DFT results

amorphous Hf48Y35Al11Ti6 oxide by r²SCAN+rVV10 (remark: a learned potential made the glass) => harmonic c$_V$ at 500 K 0.409 J/(g K), harmonic c$_V$ at 600 K 0.422 J/(g K)
W$_{0.77}$Zr$_{0.13}$B$_{0.1}$ metallic glass by r2SCAN meta-GGA (remark: a learned potential made the glass) => harmonic c$_V$ at 100 K 0.105 J/(g K), harmonic c$_V$ at 150 K 0.127 J/(g K), harmonic c$_V$ at 200 K 0.138 J/(g K), harmonic c$_V$ at 250 K 0.145 J/(g K), harmonic c$_V$ at 300 K 0.149 J/(g K), harmonic c$_V$ at 400 K 0.154 J/(g K)